DFT results

formula, system, method, remark, "log10 of the net rate per site in s⁻¹ at 150 °C, ignoring competing reactions", "log10 of the net rate per site in s⁻¹ at 250 °C, ignoring competing reactions", "log10 of the net rate per site in s⁻¹ at 350 °C, ignoring competing reactions"
amorphous SiO2 with 4.1 OH per nm², "reaction [C6H4N3]* + Ru(EtCp)2 → EtCp* + [C6H4N3]Ru(EtCp) (Ru(EtCp)2 = bis(ethylcyclopentadienyl)ruthenium) at a full inhibitor layer of benzotriazole (bound by benzotriazole + OH* → C6H4N3* + H2O; 2.1 per nm²), less one molecule per cell,, 1.45 nm² cell, gas at 10 Pa", transition-state theory on rev-vdW-DF2//r2SCAN+rVV10, "not checked against measurements; from a constrained structure, not a true saddle; one patch of a glass that a learned potential made; the reference layer relaxed to a lower form; the separated products may be too high; the slab has a lower form; with estimated vibrations", -28.1, -22.1, -18.0